First-principles data

[HSE06] NaVO2 (sodium vanadium oxide) (C2/m): net magnetization = 0.00 μB/atom